We ran optPBE-vdW on RhMn3Ti4 (space group Pmmm) and found that its DOS near EF (about ±0.4 eV) is 0.890 states/eV per atom, its spin polarization near EF is -29.11 % and its maximum local spin moment is 0.571 μB.

When the neutral point defect Ga_Pd in Ga2PdPtCa (space group P4/nmm) (supercell size: 30 atoms) is calculated with AM05, the DOS near EF (about ±0.4 eV) is 0.476 states/eV per atom.

When the point defect Ag_Cu (site 2 of 5) in AlCu7Y2 (space group P-4m2) (sublattice concentration 1/28) is calculated with r2SCAN, the DOS near EF (about ±0.4 eV) is 0.496 states/eV per atom.

We ran SOGGA on Mg substituting for Ca (8-fold site) in Ca2Ir2GaSi (space group P4mm) (1 in 8) and found that its DOS near EF (about ±0.4 eV) is 0.378 states/eV per atom.